Computed values

compound & space group & theory & DOS at the Fermi level [per eV per atom] \\
\hline
SrPt$_{2}$ & Fd-3m & r2SCAN & 0.67 \\
Sc$_{3}$TeSe$_{2}$ & Immm & r2SCAN & 0.64 \\
RbV$_{2}$WO$_{8}$ & C2/m & r²SCAN+U & 0.077 \\
Mg$_{2}$Zr$_{3}$Rh$_{3}$ & P6$_{3}$/mcm & r2SCAN & 0.75 \\